Calculations on Cl9In2Ta3 in C2/m with r2SCAN+rVV10 yield a centre of gravity of the occupied Cl 3p states with respect to the top of the valence band of -4.85 eV.
With r2SCAN shifted to the HSE06 gap, we obtain for Nb2O11SrV2 in Cm a refractive index n (λ → ∞) of 2.10, an electronic dielectric constant of 4.42, a refractive index at 589 nm of 2.18, a static electronic birefringence of 0.010, a birefringence Δn at 589 nm of 0.020 and a V-number of 18.